Simulation summary

At the rev-vdW-DF2 level, CHC adsorbed on Ir(111) with an O precoverage of 7.8 nm⁻² (lateral cell area: 1.03 nm²) shows a nearest surface Ir distance from adsorbate C of 1.90 Å, an internal C-C bond length of the adsorbate of 1.34 Å and an internal C-H bond length of the adsorbate of 1.09 Å.